{"formula": "silicon(IV) oxide (SiO2)", "sg": "C2, No. 5", "case": "+1.5% biaxial strain in (001), no Poisson relaxation", "xc": "DFT (PBE)", "mean in-plane stress, positive in tension [GPa]": 2.148}
{"formula": "CoPtGe2", "sg": "P21, No. 4", "xc": "DFT-LDA", "energy of formation [eV/atom]": -0.2}
{"formula": "ordered Cd0.5Zn0.5WO4", "sg": "P2, No. 3", "case": "-3% [010] uniaxial strain", "xc": "DFT-LDA", "mean electron mass [m_e]": 2.14}
{"formula": "PtNi5", "sg": "Cmmm, No. 65", "case": "+1% [001] uniaxial strain", "xc": "MEAM (force field)", "volume [Å³/atom]": 12}